## amorphous Al₃O₃N network, one triplet O2 molecule, static structure, most stable location in one simulation box, center-to-nearest-atom distance in undisturbed glass: 2.43 Å, shortest O···O contact: 2.54 Å
r2SCAN+rVV10 results
remark: a learned potential made the glass; bonds of the glass change; the search can miss sites where the gas takes an electron or reacts
Bader charge of the molecule: -0.11 e
share of the free molecule's spin that stays on it: 0.96
bond length in the molecule: 1.231 Å
largest displacement of an atom of the glass: 0.79 Å
strain energy of the glass: 0.41 eV
strain energy that stays once the gas is removed: 0.23 eV

## Ru atom inserted into amorphous Y₂Si₂O₇, charge +3, Fermi level at the gap centre, ⟨lowest-energy site⟩ averaged over the simulation cells
HSE06 on r2SCAN geometries results
remark: not checked against measurements; a learned potential made the glass
solution energy (against a free Ru atom): -2.51 eV

## wurtzite AlN, K substitutional on Al, charge -1, spin 1/2, about Cs symmetry, nucleus: K with 5 N at 2.29 to 3.10 Å, part of the defect, 2.29 Å from the atom with the most spin
DD-PBE0 on HSE06 geometries results
remark: the isotropic part lacks core polarization
isotropic ³⁹K hyperfine coupling a: 13.5 MHz
axial ³⁹K hyperfine coupling b (A∥ = a + 2b): 7.48 MHz

## the reaction HI* → H* + I* on Si-terminated tetragonal WSi2(112) precovered with 14.5 O per nm², 1.24 nm² cell
optB88-vdW//rev-vdW-DF2 results
remark: the same calculation in rev-vdW-DF2 missed its lab check on clean surfaces' barriers; the layer has a lower arrangement that the search missed; the barrier may be too high, as the path starts above the reactants' lowest state; the surface itself rearranges; the layer rearranges into a higher form than its reference, and a lower one may exist; may include a further rebuilding of the surface; the clean surface's value is doubtful
energy of the transition state less that on the clean surface, both relative to the gas: 2.04 eV

## hexagonal ZrB₂ (P6/mmm), vacancy-mediated migration of Re, substituting for Zr, as a complex with a vacant Zr site
optB86b-vdW on r2SCAN geometries results
remark: not checked against measurements; may not be converged with the cell's size
solute-vacancy binding energy (positive if they attract): 0.81 eV

## fluorinated monoclinic ZrO2(-111), with 18.0 F per nm², band of the Zr-F stretch of F bonded to two Zr (mixed with the antisymmetric Zr-F stretch of F bonded to three Zr; the higher in wavenumber of 2 such; 8 modes per cell), slab model with a cell area of 1.3 nm²
rev-vdW-DF2 results
mean length of the stretching bonds: 2.035 Å

## bare Si(100), with buckled dimers (p(2×2)), surface Si atom (bonded to 3 Si, and to N of the adsorbate; 0.4 Å below the adsorbate-free surface's top heavy atom; one of 2 alike) beside intact adsorbed Hf(NEtMe)4, coverage 0.42 per nm²
r2SCAN on r2SCAN+rVV10 geometries results
Bader charge of Si (ground state): 0.41 e
Bader charge of Si (with the core hole, counting its charge): -0.51 e

## Cl on O's site in amorphous In-Ga-Zn oxide (In:Ga:Zn = 2:1:1), mean over sites
HSE06 results
remark: a learned potential made the glass; not checked against measurements; a lower hop is often missed; one hop doesn't show how mobile it is
lowest single-hop barrier (charge +1, Cl moves to another place): 1.74 eV

## initially clean GaAs(110) with 6.7 adsorbed HBr molecules per nm², removal of one surface atom as AsBr3(g), in-plane supercell area: 1.35 nm2
RPBE//r2SCAN+rVV10 results
remark: not checked against measurements; a rebuilt layer, which a real surface needn't reach; an upper bound
removal energy (at the easiest site found, with any ligands taken from the surface): 2.05 eV

## GaN(0001) (0.75 ML NH₂ and 0.25 ML NH₃ filling the Ga top sites) + 5.7 HF adsorbed per nm², in-plane supercell area: 1.05 nm2
r2SCAN+rVV10 results
remark: the polar slab has an unscreened field
shift of the vacuum level from the unmodified surface (against the potential deep in the slab): 0.36 eV

## sapphire (Al₂O₃), Tc substitutional on Al, charge +3, spin 1/2, about C1 symmetry, nucleus: Al with 6 O at 1.84 to 1.95 Å, 3.35 Å from the atom with the most spin
r2SCAN on HSE06 geometries results
remark: the sign means little, as η is near 1
quadrupole coupling eQVzz/h of ²⁷Al: -2.73 MHz

## (2×1)-reconstructed Ge(100) surface with each dimer atom capped by a single H, band of the antisymmetric C-H stretch of CH3 bonded to N (the higher in wavenumber of 2 such; 3 modes per cell) at the reacting site after the step Ge-H* + Hf(NMe2)4 → Ge-Hf(NMe2)3* + HNMe2, slab model with a cell area of 1.3 nm²
r2SCAN+rVV10 results
remark: not checked against measurements; the product may have lower forms
infrared intensity (per cell, field normal to the surface): 5.1 km/mol

## aminated (001) surface of monoclinic HfO₂ with 3.8 bridging NH₂ and 3.8 bridging OH groups per nm², F atom (bonded to 2 Hf of the surface) of reacted hexafluorobutadiene (split into C4F5 (on O) and F (on Hf)), adsorbed at a surface density of 0.95 × 10¹⁴ per cm²
r2SCAN on r2SCAN+rVV10 geometries results
remark: the surface is metastable, as it has a lower form; other products may be lower
Bader charge of F (ground state): -0.78 e
Bader charge of F (with the core hole, counting its charge): -0.03 e
adsorbate's gain of Bader electrons with the core hole (which overstates the charge transfer): 0.16

## Si–N bond-breaking reaction between HF and SiF₃-N(SiH₃)₂ (silicon nitride in the cluster approximation) under aqueous conditions, associative pathway, 4 additional explicit waters, etchant concentration 1 mol/L
PBE0-D3(BJ)/SMD//B3LYP-D4 results
remark: this method missed its lab check; the change with temperature is unreliable; rough, as its top isn't a saddle; ωB97M-V's Si-N barriers are far below those from measured etch rates
log10 of the Eyring rate per bond in s⁻¹ (80 °C, 1 mol/L of etchant): 5.9

## parallel heterobilayer of MgCl₂ on PtS₂ with AbC BcA stacking, sites labeled bottom to top, uppercase for anions and lowercase for cations, strained to the same lattice parameter
r2SCAN+rVV10 results
remark: not checked against measurements
energy relative to AbC AbC stacking: -1.14 meV per unit cell
interlayer spacing between the facing atomic planes: 3.139 Å
electrostatic potential step (vacuum above minus below): 127.2 mV
interlayer shear mode of rigid layers: 18.5 cm-1
interlayer breathing mode of rigid layers: 36.7 cm-1
electron transfer from the lower layer to the upper: -3.36 ×10¹² cm⁻²

## Sb on Ta's site in amorphous Ta4N5, mean over sites
r2SCAN results
remark: not checked against measurements; a learned potential made the glass; some hops differ from the host atom's; other atoms move most in some hops; some hops don't start from their lowest state; sites were chosen for an easy hop of the host's atom
activation energy of the vacancy hop relative to Ta's own (barrier difference less binding): -0.24 eV

## hexagonal ZnO (P6₃mc), wurtzite phase, under uniaxial compressive stress in the [2-1-10] direction
r2SCAN results
stiffness of the softest long-wavelength acoustic wave (at 12% compressive strain): 5.6 GPa

## cubic Sc₂O₃, Ar interstitial defect
DD-RSH-CAM results
distance from the Ar atom to its nearest neighbour, O (charge 0): 2.43 Å
distance from the Ar atom to its nearest neighbour, O (charge -1): 2.38 Å
distance from the Ar atom to its nearest neighbour, O (charge -2): 2.36 Å

## amorphous In-Zn oxide (In:Zn = 5:1), O atom (bonded to 2 In and 1 Zn at 1.93 to 2.14 Å), defect-free, quenched sample 4
r2SCAN results
remark: such values missed their lab check; a learned potential made the glass
quadrupole coupling C_Q of ¹⁷O: 1.80 MHz
field-gradient asymmetry η: 0.83

## F on N's site with added H near the interface of Al2O3 on GaN(0001), 6.2 Å into the GaN from interface 1, the Ga face, (0001), of GaN against Al2O3
HISS results
remark: one site in one model; shallow levels aren't counted
stable charge with the Fermi level at the VBM of GaN: 3 e
stable charge with the Fermi level at the CBM of GaN: 1 e

## amorphous ternary oxide containing indium and zinc in a mole ratio of 1 to 2, In atom (bonded to 5 O at 2.10 to 2.25 Å), defect-free, melt-quenched sample 4
HSE06 on r2SCAN geometries results
remark: such values missed their lab check, which had only other elements; a learned potential made the glass
quadrupole coupling C_Q of ¹¹⁵In: 107 MHz

## cubic ScAl (Pm-3m), vacancy-mediated migration of Ag, substituting for Sc, as a complex with a vacant Sc site
r2SCAN results
remark: not checked against measurements; the whole cell distorts, so it may depend on the cell's size; an upper bound; activation energies built on it missed their lab check
migration barrier (in all three dimensions): 1.63 eV
top of the highest hop in which the guest moves (above the lowest guest-vacancy pair): 1.58 eV

## pristine Cu(100), surface Cu atom (bonded to 8 Cu, and to P of the adsorbate; 0.1 Å above the adsorbate-free surface's top heavy atom) beside intact adsorbed PH3, adsorbed at a surface density of 0.99 × 10¹⁴ per cm²
r2SCAN on r2SCAN+rVV10 geometries results
Bader charge of Cu (ground state): 0.04 e
Bader charge of Cu (with the core hole, counting its charge): 0.53 e

## 3C-SiC (F-43m), Pt substitutional on Si, net magnetization 1 μB (q = +1), 2 μB (q = 0)
HSE06 results
remark: the spin is unsure
mass-weighted displacement ΔQ between the charge states (+1/0): 0.75 amu^½ Å
largest displacement of an atom between the charge states (+1/0): 0.06 Å